reaction Si2H6* → 2 SiH3* on Si-terminated MnP-type RhSi(011) (axes b < a < c) precovered with 8.8 Cl per nm², 1.58 nm² of surface per periodic cell by optB88-vdW//rev-vdW-DF2 (remark: not checked against measurements; an adsorbed state may be short-lived) => ΔE$_{rxn}$ (species adsorbed separately) -1.13 eV
amorphous SiOCN (hydrogen content 11 at.%, cell composition Si$_{40}$O$_{40}$N$_{18}$C$_{10}$H$_{14}$), reaction Si-O + CH3OH → Si-OCH3 + H-O of one molecule with one Si-O bond, attack on Si bonded to 2 O and 2 C, cleaving one typical 1.64 Å bond to O that bridges 2 Si at 120° by PBE0-D3(BJ) on r2SCAN+rVV10 geometries (remark: barely checked against measurements; the glass is a bond-switching model; other bonds change too; probably about 0.2 eV too low, to judge by coupled cluster on molecules; the attacked bond doesn't fully break) => relative TS energy ΔE$_{TS}$ (w.r.t. the gas-phase reactant and guest-free glass) 1.99 eV, energy barrier relative to the most stable pre-reaction complex at the bond 2.72 eV
bilayer of WSiGeN4 (N-Si-N-W-N-Ge-N from the bottom) on MoSi2N4 in AbBcBbA CbBaBbC stacking, stacking sequence read from the bottom up, capital letters denote anions, lattice-matched by strain by HSE06-D3(BJ) on r2SCAN+rVV10 geometries (remark: not checked against measurements; sensitive to the layer spacing, which this method didn't relax) => E − E(AbBcBbA BaAcAaB) 66.09 meV per unit cell
clean hexagonal La$_2$O$_3$(0001) slab, ordered monolayer of the thiol C18H38S (R-SH → RS* + H*, R = octadecyl, H* on a surface anion), 2.99 molecules/nm², 2 per cell by BEEF-vdW on rev-vdW-DF2 geometries (remark: this kind of calculation missed its lab check; such changes were mostly too negative; includes a rearrangement of the surface) => ΔWF upon coating (vacuum-level offset, band bending not included) -0.17 eV
amorphous In-Ga mixed oxide with a molar In-to-Ga ratio of 1:5, O atom (of a hydroxyl; neighbours Ga at 1.97 Å (which has 5 O), Ga at 2.10 Å (5 O), Ga at 2.23 Å (5 O); H at 0.964 Å; 0.96 Å from the defect) at interstitial H (charge -1; as a hydroxyl; nearest metals Ga at 2.6 Å, Ga at 2.6 Å, Ga at 2.7 Å, Ga at 2.8 Å and Ga at 3.0 Å) by r2SCAN ΔSCF (remark: a learned potential made the glass; metals trap two of the electrons, and in HSE06 such forms are almost never as stable as charge +1; includes a lasting rearrangement of the glass; without the cell's charged background, about 0.2 eV higher per unit of positive charge) => ΔBE(O 1s) relative to the O mean in the defect-free film 1.48 eV
TiO$_2$ (amorphous), one N2 molecule, lowest-energy solute site in one amorphous cell, centred 2.21 Å from the nearest atom of the solute-free host, minimum solute–host separation r(N–O) = 2.34 Å by r2SCAN+rVV10 (remark: not checked against measurements; a learned potential made the glass) => E(host + dissolved gas) − E(host) − E(free gas) 1.07 eV, vibrational zero-point contribution to the solution energy E$_{sol}$ 0.07 eV
V_Si near the nitrided SiO$_2$/4H-SiC interface on the polar faces, 0.6 Å into the 4H-SiC from interface 1, the Si face, (0001), of 4H-SiC against nitrided SiO2, at a site bonded to 3 C + 1 N by DFT-HSE06 (remark: one site in one model; a metastable level; a broken-symmetry spin state; this method missed its lab check) => vertical charge transition level (charge -1 to -2) above the valence-band maximum of 4H-SiC 2.42 eV, relaxation energy after the vertical transition from charge -1 to -2 0.38 eV, vertical charge transition level (charge -2 to -1) above the valence-band maximum of 4H-SiC 1.67 eV, relaxation energy after the vertical transition from charge -2 to -1 0.37 eV, 1D configuration coordinate offset ΔQ, charge states -1/-2 1.4 amu^½ Å
gas-phase abstraction Pt(MeCp)(CH3)3 + O → Pt(cyclo[C(CH2)CHCHCHCH])(CH3)3 + OH by transition-state theory with Eckart tunneling on ωB97M-V//ωB97X-D3(BJ) (remark: not checked against measurements) => log10 k$_{HPL}$ at 100 °C (k in cm³/molecule/s) -14.2, log10 k$_{HPL}$ at 200 °C (k in cm³/molecule/s) -13.9, log10 k$_{HPL}$ at 300 °C (k in cm³/molecule/s) -13.6, log10 k$_{HPL}$ at 400 °C (k in cm³/molecule/s) -13.3
monoclinic ZrO2 in P21/c, Tc on Zr's site, charge -3, spin 1, about C1 symmetry, nucleus: O with 1 Tc at 1.98 Å and 2 Zr at 1.99 to 2.11 Å, 1.98 Å from the atom with the most spin by DD-PBE0 on HSE06 geometries (remark: this charge is never the stable one; the ground state is unsure) => a$_{iso}$(¹⁷O) -2.32 MHz, ¹⁷O dipolar hyperfine coupling T (A∥ = a$_{iso}$ + 2T) 3.35 MHz, nuclear quadrupole coupling constant of ¹⁷O -1.48 MHz, atomic spin population (Voronoi partitioning) 0.104 electrons
reaction Co(tmeda)Cl2* + O* → Co(CH3N(CH3)CH2CHN(CH3)CH3)Cl2* + OH* on Co(0001), tmeda: tetramethylethylenediamine by harmonic transition-state theory on optB88-vdW//rev-vdW-DF2 (remark: the same calculation in rev-vdW-DF2 missed its lab check on barriers; the barrier may be far too high, as the path may not begin at the reactant's lowest pose; further bonds break past the saddle) => 300 °C reverse rate constant per site at unit coverages, log10(k/s⁻¹) 2.4
ZrSiO4 in I41/amd, N on O's site, net spin 1 μB at charge 0 and 0 μB at charge -1 by DFT-r2SCAN (remark: this method missed its lab check) => charge-state transition level (0/−) referenced to the VBM 1.69 eV, charge-state transition level (0/−) under the CBM 3.54 eV
AlSc in No. 221, Sc-site Cu by DFT-r2SCAN => partial charge on copper from Bader analysis -1.17 e, atomic magnetic moment of copper 0 Bohr magnetons, trace of the relaxation volume tensor -9.0 Å^3, nearest Cu–Al separation 2.64 Å, nearest Cu–Sc separation 3.41 Å
GaP, Ga-site Pt, total spin moment of 0 μB in the -1 charge state and 1 μB in the -2 charge state by DFT-HSE06 (remark: the spin is unsure; a lower electronic state was found; the carrier changes its orbital on the way; such barriers missed their lab check, and real ones can be far lower) => classical barrier to electron trapping by the defect in charge state -1, from configuration-coordinate curves 0.58 eV, Marcus barrier for electron capture in charge state -1 0.23 eV
ScAl$_3$ in No. 221, randomly distributed substitutional Ga on Al sites, Al-site fraction 8%, overall site fraction 5.8/100, no phonons, direction-averaged by r2SCAN + Kubo-Greenwood on PBEsol geometries (remark: the extrapolation to zero broadening is over 20% unsure) => residual resistivity ρ$_0$ 1.4 μΩ-cm, specific residual resistivity of the defects ρ$_0$/c 0.24 μΩ cm per % of sites
amorphous In$_3$GaZn$_2$O$_8$ capped with amorphous Al$_2$O$_3$, Al atom (bonded to 4 O at 1.77 to 1.82 Å; 2.1 Å from the defect's centre; 2.8 Å into the amorphous Al2O3 from the interface) at an O vacancy (charge +2; 3.3 Å into the amorphous Al2O3 from the interface) in a stack by DFT-HSE06 (remark: one small model of the interface; includes a wider rearrangement of the stack) => ground-state Al partial charge from intrinsic atomic orbitals 1.34 e
Cu in No. 225, Zn_Cu–Cl_Cu defect pair, 108-site cell, d$_{pair}$ = 4.39 Å, site-to-site distance 4.37 Å, 2 host neighbors in common by DFT-r2SCAN => change in relaxation volume upon pair formation -0.1 Å^3, maximum host-atom displacement 0.09 Å, partial charge on zinc from Bader analysis 0.28 e, nearest Zn–Cu separation 2.51 Å, distance of the zinc atom from its nominal lattice position 0.01 Å, partial charge on chlorine from Bader analysis -0.61 e
amorphous Ga-Zn mixed oxide with a molar Ga-to-Zn ratio of 1:5, O atom (bonded to 1 Ga and 3 Zn; 3.86 Å from the defect) at interstitial H (charge -1; as a hydroxyl; nearest metals Zn at 2.3 Å, Zn at 2.3 Å, Zn at 2.4 Å, Zn at 2.4 Å and Zn at 2.5 Å) by DFT-r2SCAN (remark: not checked against measurements; a learned potential made the glass; it may ionize in a larger cell; metals trap two of the electrons, and in HSE06 such forms are almost never as stable as charge +1; includes a lasting rearrangement of the glass; without the cell's charged background, about 0.2 eV higher per unit of positive charge; with the core hole its sign may differ) => initial-state O 1s core-level binding energy shift relative to the O average in the defect-free film -0.26 eV, initial-state ΔBE(O 1s) vs. the same atom without the defect -0.23 eV
rutile GeO$_2$, Ge-site Zn, charge +1, spin 3/2, about C2h symmetry, nucleus: O with 2 Ge at 1.84 to 1.89 Å and 1 Zn at 1.95 Å, 2.53 Å from the atom with the most spin, mean of 2 alike by DFT-HSE06 => PAW-sphere p spin population of the atom 0.176 electrons
TiN(111) with a full NH adlayer extending the nitrogen sublattice, C atom (in C7H13N2Ti; bonded to H, 2 C and Ti; one of 5 alike) of the adsorbed product of the step N-Ti(C5H5)(NMe2)2* + NH3 → N-Ti(C5H5)(NH2)(NMe2)* + HNMe2 (earlier: TiCp(NMe2)3 binds at N-H and loses NMe2 as HNMe2), adsorbate coverage of 1.08 per nm² by r2SCAN+rVV10 (remark: an idealized termination; the product may have lower forms) => d_C-H 1.08 Å, smallest bonded C–C distance 1.40 Å, maximum bond distance r$_{max}$(C–C) 1.41 Å, d_C-Ti 2.47 Å, z coordinate relative to the highest non-hydrogen atom of the slab without adsorbate 4.2 Å
thermal ALD of iridium on the Ir(211) surface from sequential doses of (methylcyclopentadienyl)(1,3-cyclohexadiene)iridium(I) and H$_2$, doses: 10 Pa for 2 s then 100 Pa for 10 s, with 5 s purges, chd: 1,3-cyclohexadiene by a mean-field microkinetic model on r2SCAN+rVV10//rev-vdW-DF2 (worse than guessing on published processes) (remark: this model missed its lab check; every site acts as a step edge in the model; the precursor already loosens a ligand as it lands; the model has no sink for the precursor's carbon, so any that stays limits growth; self-limited growth, with solid C favoured; growth that counts as self-limited may still rise with the dose) => net growth per cycle (GPC) of Ir at 300 °C 0.23 atoms/nm²
(001) superlattice composed of the perovskites BaTiO$_3$ and BaZrO$_3$, 2 and 2 cation planes in turn, stress-free, space group Pnc2, pseudocubic axes a ≤ b by r2SCAN+rVV10 (remark: not checked against measurements) => unit-cell dimension a 4.152 Å, unit cell parameter b 4.152 Å, c 4.048 Å, cell volume divided by the number of formula units 69.76 Å^3, average M–X–M angle between connected octahedra 173.2 °, largest cell-angle deviation Δθ$_{max}$ from 90° 0.3 °
V2AlC in P63/mmc, Cl trapped at a vacancy of C by PBEsol on rescaled r2SCAN geometries (remark: not checked against measurements) => log₁₀(N$_{vac}$/N$_{host}$) for a trapped Cl fraction of 0.5 at T = 100 °C -31.2, log₁₀(N$_{vac}$/N$_{host}$) for a trapped Cl fraction of 0.5 at T = 400 °C -17.5, log₁₀(N$_{vac}$/N$_{host}$) for a trapped Cl fraction of 0.5 at T = 800 °C -11.1
W(110)-(2×1)-O with O in threefold hollows at half-monolayer coverage, band of the antisymmetric C-H stretch of CH3 bonded to N (3 modes per cell) at the reacting site after the step SiMe3(NMe2) → SiMe3* + NMe2*, cell covering 1.1 square nanometres by rev-vdW-DF2 (remark: such values missed their lab check in r2SCAN+rVV10; the product may have lower forms) => intensity-weighted harmonic frequency ΣI_iω_i/ΣI_i 2990 1/cm
gaseous La(OH)(OiPr)2, name: hydroxodiisopropoxolanthanum by ωB97X-D3(BJ) => Hirshfeld partial charge on lanthanum 1.02 e, OH group charge (Hirshfeld) -0.36 e, Hirshfeld charge on each isopropoxo ligand -0.33 e
SiCH3 adsorbed on Si-terminated TaSi2(10-12) precovered with 11.8 Si per nm², 1.53 nm² cell by RPBE//rev-vdW-DF2 (remark: the same calculation in rev-vdW-DF2 missed its lab check on clean surfaces; the surface itself rearranges) => ΔE$_{form}$ with CH$_4$, SiH$_4$ and H$_2$ gases as the energy reference 0.24 eV, adsorption energy relative to that on the clean surface (positive = destabilized) 0.28 eV
C in No. 227, Co substitutional, total spin moment of 0 μB in the +1 charge state and 1 μB in the 0 charge state by DFT-r2SCAN (remark: such barriers missed their lab check, and real ones can be far lower) => Marcus barrier for hole capture in charge state 0 1.96 eV
Au in No. 225, suspended (111)-oriented film, 1.19 nm in thickness,, slab of 5 atomic layers, ordered Cl adlayer (6.8 atoms/nm²) on the top surface, 300 K, transport along [1$\bar{2}$1] by DFT-r2SCAN (remark: not checked against measurements; the adsorbed atoms are so close that they probably repel and overlap) => ballistic Landauer conductance per unit width at μ − E$_F$ = -0.2 eV 11.0 G₀/nm, ballistic Landauer conductance per unit width at μ − E$_F$ = -0.1 eV 11.4 G₀/nm, ballistic Landauer conductance per unit width at μ − E$_F$ = +0.1 eV 11.2 G₀/nm, ballistic Landauer conductance per unit width at μ − E$_F$ = +0.2 eV 10.8 G₀/nm
TiTaN2 in I41/amd, Nb on Ta's site, an ordered alloy by optB86b-vdW on r2SCAN geometries (remark: not checked against measurements) => defect formation energy of dissolved Nb, chemical potentials fixed by bulk Nb and bulk Ta 0.02 eV
isolated Co adatom on 2 ML of pseudomorphic Re on Ru(0001) by r2SCAN+rVV10 (remark: the added element's arrangement is assumed) => adatom–Re bond length (shortest) at the most stable site 2.47 Å, h$_{ad}$ at the global-minimum site (zero at the clean surface's outermost atom) 1.93 Å, Bader partial charge at the energetically preferred site 0.11 e, unsigned Hirshfeld spin moment of the adatom in its ground-state adsorption site 2.04 Bohr magnetons, hcp-site energy referenced to the fcc site -0.076 eV
an extra La atom in amorphous MgSiO3, charge +3, mean over cells by r2SCAN+rVV10 on r2SCAN geometries (remark: not checked against measurements; a learned potential made the glass; a lower path may be missing) => energy barrier to migrate 10 Å from the most stable site 3.84 eV
amorphous Ga-Zn oxide (Ga:Zn = 2:1), O atom (bonded to 3 Ga; 3.33 Å from the defect) at an O vacancy (charge +2; the missing O was bonded to 2 Ga and 2 Zn; nearest metals Ga at 2.1 Å, Zn at 2.2 Å, Ga at 2.4 Å, Ga at 3.5 Å and Zn at 3.5 Å) by DFT-r2SCAN (remark: such values missed their lab check; a learned potential made the glass; includes a lasting rearrangement of the glass) => electric quadrupole coupling constant C_Q of the O-17 nucleus 5.85 MHz, quadrupolar asymmetry parameter η$_Q$ 0.54
MoSe$_2$ (2H polytype, P63/mmc) containing 6.7×10²⁰ Te atoms per cm³ on 2.08% of its Se lattice sites, layered bulk, neutral dopants in a periodic supercell, undoped r2SCAN+rVV10 lattice parameters, without SOC by HSE06 on r2SCAN+rVV10 geometries (remark: not checked against measurements) => free carriers per dopant in the host bands 0.00, computed band gap E$_g$ of the undoped host 1.388 eV, computed gap between occupied and unoccupied bands of the doped supercell at the sampled k-points 1.365 eV